Computed values

We ran DFT (r2SCAN) on Ca2BiGaO6 [P21/c] (at 600 K) and found that its phonon frequency below which 50% of the heat is carried is 64 cm^-1 and its phonon frequency below which 90% of the heat is carried is 272 cm^-1.
We ran r2SCAN+rVV10 on Ba2Ca2P2O [I4/mmm] (at 600 K) and found that its phonon frequency below which 50% of the heat is carried is 47 cm^-1 and its phonon frequency below which 90% of the heat is carried is 223 cm^-1.
We ran r2SCAN+U on MnH2P2O7 [C2/c] (at 300 K) and found that its phonon frequency below which 50% of the heat is carried is 61 cm^-1 and its phonon frequency below which 90% of the heat is carried is 178 cm^-1.
When Ni2TiO4 [Fd-3m] (at 300 K) is calculated with r2SCAN+U, the phonon frequency below which 50% of the heat is carried is 73 cm^-1 and the phonon frequency below which 90% of the heat is carried is 189 cm^-1.
We ran DFT (r2SCAN) on Mo3B2 [P4/mbm] (at 300 K) and found that its phonon frequency below which 50% of the heat is carried is 127 cm^-1 and its phonon frequency below which 90% of the heat is carried is 191 cm^-1.
When TiAl3 [I4/mmm] (at 300 K) is calculated with DFT (r2SCAN), the phonon frequency below which 50% of the heat is carried is 199 cm^-1 and the phonon frequency below which 90% of the heat is carried is 290 cm^-1.
When 3R-MoSeS [R3m] (at 600 K) is calculated with r2SCAN+rVV10, the phonon frequency below which 50% of the heat is carried is 84 cm^-1 and the phonon frequency below which 90% of the heat is carried is 146 cm^-1.
We ran r2SCAN+rVV10 on RbTmS2 [R-3m] (at 600 K) and found that its phonon frequency below which 50% of the heat is carried is 57 cm^-1 and its phonon frequency below which 90% of the heat is carried is 108 cm^-1.
When rocksalt BaTe (at 600 K) is calculated with r2SCAN+rVV10, the phonon frequency below which 50% of the heat is carried is 53 cm^-1 and the phonon frequency below which 90% of the heat is carried is 85 cm^-1.
When CuGaTeSe [Cc] (at 300 K) is calculated with r2SCAN+rVV10, the phonon frequency below which 50% of the heat is carried is 35 cm^-1 and the phonon frequency below which 90% of the heat is carried is 76 cm^-1.
When Co2FeO4 [Imma] (at 300 K) is calculated with r2SCAN+U, the phonon frequency below which 50% of the heat is carried is 75 cm^-1 and the phonon frequency below which 90% of the heat is carried is 187 cm^-1.
We ran DFT (r2SCAN) on Ba2Bi2Si4O13 [C2/c] (at 300 K) and found that its phonon frequency below which 50% of the heat is carried is 38 cm^-1 and its phonon frequency below which 90% of the heat is carried is 232 cm^-1.
We ran DFT (r2SCAN) on lautite (CuAsS) [Pnma] (at 600 K) and found that its phonon frequency below which 50% of the heat is carried is 38 cm^-1 and its phonon frequency below which 90% of the heat is carried is 86 cm^-1.
We ran DFT (r2SCAN) on AgCrSnSe4 [Imma] (at 300 K) and found that its phonon frequency below which 50% of the heat is carried is 30 cm^-1 and its phonon frequency below which 90% of the heat is carried is 88 cm^-1.
We ran DFT (r2SCAN) on MnTa2Se4 [C2/m] (at 600 K) and found that its phonon frequency below which 50% of the heat is carried is 50 cm^-1 and its phonon frequency below which 90% of the heat is carried is 134 cm^-1.
When Nb2O3 [C2/c] (at 300 K) is calculated with DFT (r2SCAN), the phonon frequency below which 50% of the heat is carried is 95 cm^-1 and the phonon frequency below which 90% of the heat is carried is 201 cm^-1.
We ran r2SCAN+rVV10 on HgZnTe2 [Pna21] (at 300 K) and found that its phonon frequency below which 50% of the heat is carried is 18 cm^-1 and its phonon frequency below which 90% of the heat is carried is 76 cm^-1.
When YScSi2O7 [C2] (at 300 K) is calculated with DFT (r2SCAN), the phonon frequency below which 50% of the heat is carried is 78 cm^-1 and the phonon frequency below which 90% of the heat is carried is 254 cm^-1.
When PbCl2-type BaBrCl (at 300 K) is calculated with r2SCAN+rVV10, the phonon frequency below which 50% of the heat is carried is 29 cm^-1 and the phonon frequency below which 90% of the heat is carried is 88 cm^-1.
We ran DFT (r2SCAN) on Al4C2SeS [I-4] (at 300 K) and found that its phonon frequency below which 50% of the heat is carried is 92 cm^-1 and its phonon frequency below which 90% of the heat is carried is 237 cm^-1.
We ran DFT (r2SCAN) on Ni2TaGa [Fm-3m] (at 300 K) and found that its phonon frequency below which 50% of the heat is carried is 57 cm^-1 and its phonon frequency below which 90% of the heat is carried is 158 cm^-1.
We ran DFT (r2SCAN) on CsCr5Se8 [C2/m] (at 600 K) and found that its phonon frequency below which 50% of the heat is carried is 56 cm^-1 and its phonon frequency below which 90% of the heat is carried is 120 cm^-1.
We ran DFT (r2SCAN) on Ba2AuScO6 [Fm-3m] (at 300 K) and found that its phonon frequency below which 50% of the heat is carried is 73 cm^-1 and its phonon frequency below which 90% of the heat is carried is 170 cm^-1.
When Sr4NF5 [Immm] (at 300 K) is calculated with DFT (r2SCAN), the phonon frequency below which 50% of the heat is carried is 59 cm^-1 and the phonon frequency below which 90% of the heat is carried is 172 cm^-1.